Computed values

| Formula | System | Theory | Solubility limit of the magnesium compound in the host lattice [%] | Host content of the coexisting rock-salt phase [%] | Excess chemical potential μex of the solute at infinite dilution, per formula unit [meV] |
|---|---|---|---|---|---|
| ZnO | lattices: solute 202 host 292, kelvin: 1200 | lattice Monte Carlo | 37.3 | 6.3 | 75 |